Simulation summary

Calculations on KNa3Cu4Mo4N8 (I-4m2) with PET-OMAD-S (machine-learned potential) (remark: doubtful: the cell and its end members may not have kept one structure) yield a mixing energy relative to KCuMoN$_{2}$ and NaCuMoN$_{2}$ in the P$\bar{4}$m2 structure of 6.587 meV atom⁻¹. With GGA-PBEsol, we obtain for a (100)-oriented Ge2 Ni1 Pd1 surface (Pmn2$_{1}$, orthorhombic) (7.1 Å film) a N(E) within ~0.2 eV of E$_{F}$ of 0.477 states/eV per atom. With GGA-PBE, we obtain for Cd3 Mg1 O6 Zn2 (P3m1, trigonal) (remark: doubtful: the gap is so narrow that the bands may be inverted) a hole effective mass (harmonic mean over directions) of 0.262 m_0. Calculations on Ge1 O8 Si1 Zr2 (Pm, monoclinic) with WC (remark: doubtful: it includes the strain energy of another functional's geometry) yield a ΔE$_{f}$ of -2.73 eV atom⁻¹. With GGA-PBEsol, we obtain for the (001) surface of AgCu (C2/m) (4.3 Å film) a surface formation energy of 1.30 J/m². With r2SCAN+rVV10, we obtain for a (010)-oriented Si4 V1 W1 surface (Cmmm, orthorhombic) (3.9 Å film) a N(E) within ~0.2 eV of E$_{F}$ of 1.119 states/eV per atom. Calculations on a neutral Si-on-Mo antisite defect (Si$_\text{Mo}$) in MoSi$_{2}$ (moly disilicide) (Fmmm, orthorhombic) (under +0.75% of biaxial strain in the (110) plane, 27-atom cell) with GGA-PBE yield a N(E) within ~0.4 eV of E$_{F}$ of 0.268 states/eV per atom. With GGA-PBE, we obtain for In5As2Sb3 (I-4m2) a shear modulus (VRH average) of 20.86 GPa, a Young's modulus (Voigt–Reuss–Hill average) of 53.46 GPa, an elastic stiffness coefficient c$_{11}$ of 72.83 GPa, an elastic stiffness coefficient c$_{12}$ of 18.47 GPa, an elastic stiffness coefficient c$_{13}$ of 31.19 GPa and an elastic stiffness coefficient c$_{33}$ of 58.86 GPa. Calculations on the (11$\bar{2}$0) face of akimotoite (magnesium metasilicate) (4.8 Å film) with GGA-PBE yield an average nearest-neighbor distance ⟨d$_{NN}$⟩ of 1.771 Å, a slab thickness between the outermost nuclei of 4.248 Å and a minimum atomic pair distance r$_{min}$ of 1.675 Å. With GGA-PBEsol, we obtain for Cd substituting for Ga (site 2 of 3) in Ga3Al2Sb5 (Cm) (1 in 9) a lattice constant a of 7.546 Å, a b of 4.363 Å, a c of 17.86 Å, an average distance from the impurity site to the 4 nearest atoms of 2.749 Å and a ΔV$_{atom}$/V$_{atom}$ of 0.856 %. With r²SCAN, we obtain for a film with its surfaces parallel to the (001) planes of Co1 Fe1 (about 8 Å thick ({110} on the underlying cubic axes), with Ru for the outermost Fe) (remark: doubtful) a work function φ of 5.36 eV. Calculations on Cr1 Mg2 Mo1 O8 (Amm2, orthorhombic) with r²SCAN yield a calculated bandgap of 2.76 eV. With AM05, we obtain for Hf substituting for Sc in Sc4Ir7Si6 (Im-3m) (1 in 8) a N(E) within ~0.4 eV of E$_{F}$ of 0.427 states/eV per atom. Calculations on WTi3Si3Ge (Pm) with r²SCAN yield a N(E) within ~0.4 eV of E$_{F}$ of 0.505 states/eV per atom. With LDA, we obtain for a Sn-on-In substitution (Sn$_\text{In}$) (site 2 of 2) in In1 N2 Sc1 (P$\bar{3}$m1, trigonal) (1 in 9) a ΔE$_{sub}$ of 0.35 eV. With r²SCAN, we obtain for C1 Cr3 N3 Ta1 (P3m1, trigonal) an atomic volume of 8.9 Å3/atom. With SCAN, we obtain for Al3GaAs4 (Pm-3m) an atomic volume of 18.3 Å3/atom. Calculations on the (001) surface of MnP-type PtGe (Pnma) (6.2 Å film) with GGA-PBE yield a work function φ of 4.60 eV. Calculations on Cu2SeSO8 (Amm2) with GGA-PBEsol yield an atomic volume of 11.4 Å3/atom. Calculations on a (11$\bar{2}$0)-oriented Pb5 S3 Se1 Te1 surface (R3m, rhombohedral) (4.3 Å film) with HSEsol yield a valence band maximum below the vacuum level of 5.15 eV. With GGA-PBE, we obtain for a (111)-oriented Mg3 Sc1 surface (Pm$\bar{3}$m, cubic) (10.3 Å film) a surface formation energy of 0.95 J/m². With GGA-PBEsol, we obtain for V substituting for W (site 2 of 3) in TiW3Al2C2 (P3m1) (1 in 12) a N(E) within ~0.4 eV of E$_{F}$ of 0.455 states/eV per atom. With rev-vdW-DF2, we obtain for a two-dimensional crystal of GeSb$_{2}$Te$_{4}$ (GST-124) (R3m, rhombohedral) (2 layers) (remark: doubtful) a work function φ of 4.40 eV. With r²SCAN, we obtain for a (001)-oriented Mo1 Si6 W2 surface (C2/m, monoclinic) (17.9 Å film) a work function φ of 3.97 eV. With PBE0@PBE, we obtain for a two-dimensional crystal of 1T-SnSSe (3 layers) (remark: doubtful) a conduction band minimum below the vacuum level of 4.55 eV. Calculations on Ga2 In1 P2 Sb1 (P3m1, trigonal) with vdW-DF-C09 yield a N(E) within ~0.4 eV of E$_{F}$ of 0.152 states/eV per atom. Calculations on a (10$\bar{1}$0)-oriented L11 PtCu surface (R$\bar{3}$m, rhombohedral) (4.7 Å film) with MACE-MPA-0 (machine-learned potential) yield a surface formation energy of 1.73 J/m². Calculations on a neutral vacant N site (Va$_\text{N}$) in rock salt zirconium(III) nitride (32-atom cell, N-rich) with PET-OMAD-S (machine-learned potential) yield an energy of formation of 3.21 eV. Calculations on a Zr-on-Ti substitution (Zr$_\text{Ti}$) in Si4 Ti1 V1 (C2, monoclinic) (1 in 6) with rev-vdW-DF2 (remark: doubtful: it includes the strain energy of another functional's geometry) yield a ΔE$_{sub}$ of 0.07 eV. With PW91, we obtain for a (110)-oriented zircon-type scandium(III) phosphate surface (I4$_{1}$/amd, tetragonal) (9.4 Å film) a conduction band minimum below the vacuum level of 3.82 eV. Calculations on Al1 N2 Nb1 (P$\bar{3}$m1, trigonal) with GGA-PBEsol (remark: doubtful: it includes the strain energy of another functional's geometry) yield a ΔE$_{f}$ of -1.38 eV atom⁻¹. Calculations on neutral interstitial H (H$_\text{i}$) in Mo1 N2 W1 (P6$_{3}$/mmc, hexagonal) (32-atom cell, from the pure elements) with GGA-PBE yield an energy of formation of 1.80 eV.